LiSrHg2F8 in P-1 / DFT-r2SCAN / electrons per atom (filled shells, Hg 5d): 9.7 / band centre from the Fermi level (filled shells, Hg 5d): -4.47 eV / electrons per atom (filled shells, F 2p): 5.7 / band centre from the Fermi level (filled shells, F 2p): -2.42 eV
Ce2WN4 in I4/mmm / DFT-r2SCAN / electrons per atom (filled shells, N 2p): 4.0 / band centre from the Fermi level (filled shells, N 2p): -3.52 eV
Y4CoAg in C2/c / DFT-r2SCAN / electrons per atom (filled shells, Y 4d): 2.1 / band centre from the Fermi level (filled shells, Y 4d): -1.40 eV / electrons per atom (filled shells, Co 3d): 7.9 / band centre from the Fermi level (filled shells, Co 3d): -1.90 eV / electrons per atom (filled shells, Ag 4d): 9.7 / band centre from the Fermi level (filled shells, Ag 4d): -5.17 eV
Co2MnTe3 in P21/m / r2SCAN+rVV10 / electrons per atom (filled shells, Co 3d): 7.9 / band centre from the Fermi level (filled shells, Co 3d): -2.14 eV / electrons per atom (filled shells, Mn 3d): 5.6 / band centre from the Fermi level (filled shells, Mn 3d): -3.09 eV / electrons per atom (filled shells, Te 5s): 1.9 / band centre from the Fermi level (filled shells, Te 5s): -11.52 eV